Within DFT (LDA), C6H14Cl4CoN2 (P21/c) (remark: doubtful: it includes the strain energy of another functional's geometry) is found to have an E_form of -0.5 eV/atom.

Within DFT-r2SCAN, GaAg2Ni3 (Cmmm) is found to have an E_form of 0.0 eV/atom.

PdNiZr4P2 (Pm) was studied in PET-OMat-S (machine-learned potential), where its E_form equals -1.0 eV/atom.

CoTi6S2 (P-62m) was studied in DFT (LDA) (remark: doubtful: it includes the strain energy of another functional's geometry), where its E_form equals -1.0 eV/atom.

Within DFT (LDA), Co3Pd (Pmmn) (remark: doubtful: it includes the strain energy of another functional's geometry) is found to have an E_form of 0.1 eV/atom.

HfGeW2Si2 (Amm2) was studied in r2SCAN+SOC (remark: doubtful: it includes the strain energy of another functional's geometry), where its E_form equals 0.1 eV/atom.

Sc2FeGe4Sn2 (I4/mmm) was studied in DFT-HSE06, where its E_form equals -0.1 eV/atom.

BiRb3As6Se12 (P-3) was studied in DFT-PBEsol, where its E_form equals -0.4 eV/atom.